trigonal K$_3$Nb$_3$O$_{14}$V$_2$ (space group P-3m1)
functional: DFT (r2SCAN)
ΔE$_f$: -2.65 eV/atom